First-principles data

1. gas-phase reaction Be(NMe2)2 → Be(NMe2) + NMe2: a collision-limit estimate on r2SCAN-D4//PBE0-D3(BJ) (remark: not checked against measurements) maximum possible log10 k∞ at 200 °C, k∞ in s⁻¹ -23.3, maximum possible log10 k∞ at 300 °C, k∞ in s⁻¹ -15.8, maximum possible log10 k∞ at 400 °C, k∞ in s⁻¹ -10.5
2. gas-phase reaction SbH2Me → SbH2 + Me: a collision-limit estimate on CCSD(T)//PBE0-D3(BJ) (remark: not checked against measurements) maximum possible log10 k∞ at 200 °C, k∞ in s⁻¹ -8.5, maximum possible log10 k∞ at 300 °C, k∞ in s⁻¹ -3.9, maximum possible log10 k∞ at 400 °C, k∞ in s⁻¹ -0.8
3. gas-phase reaction HfBr(OMe)3 → HfBr(OMe)2 + OMe: a collision-limit estimate on ωB97M(2)//PBE0-D3(BJ) (remark: not checked against measurements) maximum possible log10 k∞ at 200 °C, k∞ in s⁻¹ -35.2, maximum possible log10 k∞ at 300 °C, k∞ in s⁻¹ -25.5, maximum possible log10 k∞ at 400 °C, k∞ in s⁻¹ -18.8
4. gas-phase reaction Zr(CH2tBu)(NMe2)3 → Zr(NMe2)3 + CH2tBu: a collision-limit estimate on r2SCAN-D4//PBE0-D3(BJ) (remark: not checked against measurements) maximum possible log10 k∞ at 200 °C, k∞ in s⁻¹ -9.2, maximum possible log10 k∞ at 300 °C, k∞ in s⁻¹ -4.0, maximum possible log10 k∞ at 400 °C, k∞ in s⁻¹ -0.4
5. gas-phase reaction [InCl2(OtBu)]2 → 2 InCl2(OtBu): a collision-limit estimate on ωB97M-V//PBE0-D3(BJ) (remark: not checked against measurements) maximum possible log10 k∞ at 200 °C, k∞ in s⁻¹ -8.5, maximum possible log10 k∞ at 300 °C, k∞ in s⁻¹ -3.4, maximum possible log10 k∞ at 400 °C, k∞ in s⁻¹ 0.2
6. gas-phase reaction P(iPr)3 → P(iPr)2 + iPr: a collision-limit estimate on ωB97M(2)//PBE0-D3(BJ) (remark: not checked against measurements) maximum possible log10 k∞ at 200 °C, k∞ in s⁻¹ -10.4, maximum possible log10 k∞ at 300 °C, k∞ in s⁻¹ -5.0, maximum possible log10 k∞ at 400 °C, k∞ in s⁻¹ -1.2
7. gas-phase reaction Ge(NEtMe)4 → Ge(NEtMe)3 + NEtMe: a collision-limit estimate on r2SCAN-D4//PBE0-D3(BJ) (remark: not checked against measurements) maximum possible log10 k∞ at 200 °C, k∞ in s⁻¹ -7.3, maximum possible log10 k∞ at 300 °C, k∞ in s⁻¹ -2.3, maximum possible log10 k∞ at 400 °C, k∞ in s⁻¹ 1.2
8. the gas-phase reaction MgFCl → MgCl + F: a collision-limit estimate on r2SCAN-D4//PBE0-D3(BJ) (remark: not checked against measurements) maximum possible log10 k∞ at 200 °C, k∞ in s⁻¹ -45.9, maximum possible log10 k∞ at 300 °C, k∞ in s⁻¹ -35.0, maximum possible log10 k∞ at 400 °C, k∞ in s⁻¹ -27.3
9. gas-phase reaction HfI3 → HfI2 + I: a collision-limit estimate on ωB97M-V//PBE0-D3(BJ) (remark: not checked against measurements; spin-contaminated) maximum possible log10 k∞ at 200 °C, k∞ in s⁻¹ -20.8, maximum possible log10 k∞ at 300 °C, k∞ in s⁻¹ -14.5, maximum possible log10 k∞ at 400 °C, k∞ in s⁻¹ -10.0
10. the gas-phase reaction [InMe2Br]2 → 2 InMe2Br: a collision-limit estimate on r2SCAN-D4//PBE0-D3(BJ) (remark: not checked against measurements) maximum possible log10 k∞ at 200 °C, k∞ in s⁻¹ 5.1, maximum possible log10 k∞ at 300 °C, k∞ in s⁻¹ 7.6, maximum possible log10 k∞ at 400 °C, k∞ in s⁻¹ 9.4
11. gas-phase reaction Pt(CO)3(PEt3) → Pt(CO)3 + PEt3: a collision-limit estimate on ωB97M-V//PBE0-D3(BJ) (remark: not checked against measurements) maximum possible log10 k∞ at 200 °C, k∞ in s⁻¹ 6.1, maximum possible log10 k∞ at 300 °C, k∞ in s⁻¹ 8.4, maximum possible log10 k∞ at 400 °C, k∞ in s⁻¹ 10.0
12. the gas-phase reaction Hf(MeCp)2Me(OMe) → Hf(MeCp)Me(OMe) + MeCp: a collision-limit estimate on ωB97M-V//PBE0-D3(BJ) (remark: not checked against measurements) maximum possible log10 k∞ at 200 °C, k∞ in s⁻¹ -21.8, maximum possible log10 k∞ at 300 °C, k∞ in s⁻¹ -14.2, maximum possible log10 k∞ at 400 °C, k∞ in s⁻¹ -8.9
13. gas-phase reaction Mo(CF3)F5 → MoF5 + CF3: a collision-limit estimate on PBE0-D3(BJ) (remark: not checked against measurements; at the collision or kT/h limit) maximum possible log10 k∞ at 400 °C, k∞ in s⁻¹ 13.1
14. gas-phase reaction Mo(EtCp)(CO)2(NO) → Mo(CO)2(NO) + EtCp: a collision-limit estimate on PBE0-D3(BJ) (remark: not checked against measurements) maximum possible log10 k∞ at 200 °C, k∞ in s⁻¹ -31.7, maximum possible log10 k∞ at 300 °C, k∞ in s⁻¹ -22.4, maximum possible log10 k∞ at 400 °C, k∞ in s⁻¹ -15.9
15. gas-phase reaction ZnEt → Zn + Et: a collision-limit estimate on ωB97M(2)//PBE0-D3(BJ) (remark: not checked against measurements) maximum possible log10 k∞ at 200 °C, k∞ in s⁻¹ 10.4, maximum possible log10 k∞ at 300 °C, k∞ in s⁻¹ 11.4, maximum possible log10 k∞ at 400 °C, k∞ in s⁻¹ 12.0
16. gas-phase reaction InMe2(O2CH) → InMe2 + O2CH: a collision-limit estimate on ωB97M(2)//PBE0-D3(BJ) (remark: not checked against measurements) maximum possible log10 k∞ at 200 °C, k∞ in s⁻¹ -31.4, maximum possible log10 k∞ at 300 °C, k∞ in s⁻¹ -22.5, maximum possible log10 k∞ at 400 °C, k∞ in s⁻¹ -16.3